- ScRhGa5 (space group P4/mmm, #123): r2SCAN volume 16.8 Å³/atom